Simulation summary

formula; symmetry; case; method; remark; minimum B–Se interatomic distance in charge state +1 [Å]; Δr(B) from the lattice site, q = +1 [Å]; minimum B–Se interatomic distance in charge state -1 [Å]; Δr(B) from the lattice site, q = -1 [Å]
MgZnSe2; P-4m2; Zn-site B, atomically ordered alloy; HSE06; this charge state isn't settled; 2.12; 0.00; 2.17; 1.51